Formula	Symmetry	Case	Functional	Remark	Result
YVO₄	I4₁/amd	Pt(V) defect, doped with 25% platinum	DFT-r2SCAN	-	total spin moment ms of the cell 0.997 μB; largest local spin magnetic moment μ_spin 0.449 μB
NbW₃S₂Se₆	Imm2	Ga(W) defect (next to 6 Se), 1 out of 6	PET-OMAD-S (machine-learned potential)	doubtful: it includes the strain energy of another functional's geometry	substitution energy E_sub 3.4 eV
BiSb₃Se₈	P1	-	r²SCAN+D3(BJ)	-	average electron effective mass 0.22 m_0
BaSrGa₂Al₂	P4mm	neutral Hᵢ defect, 24-atom host supercell, chemical potentials taken from the elemental phases	rMS-RPBEl	doubtful: it includes the strain energy of another functional's geometry	formation enthalpy -0.3 eV
Zr₃AlC₂ MAX phase	P6₃/mmc	N(C) defect, 1 out of 16	DFT-HSE06	-	average DOS within approximately ±0.4 eV of the Fermi level 0.215 states/eV per atom
YCu₂O₄	I4₁/a	-	DFT-HSE06	-	largest local spin magnetic moment μ_spin 0.459 μB
Y2RuNi	Fm-3m	(110) surface, 9.5 Å film	vdW-DF3-opt2	doubtful	average DOS within approximately ±0.2 eV of the Fermi level 0.791 states/eV per atom
Ge₃Si₂ (001) surface	I4₁/amd	13.9 Å thick hydrogen-passivated film	optPBE-vdW	-	ionization potential 4.8 eV